Calculated properties

* InTlNSb (P3m1): PBE+D3(BJ) formation energy 0.24 eV/atom
* HfS8VZr2 (P-4m2): PBE formation energy -1.09 eV/atom
* MgCdSe2 (I-42d): SevenNet-l3i5+D3(BJ) (machine-learned potential) formation energy -0.88 eV/atom
* ordered PbHf0.5Ti0.5O3 (Fm-3m): PBE formation energy -2.36 eV/atom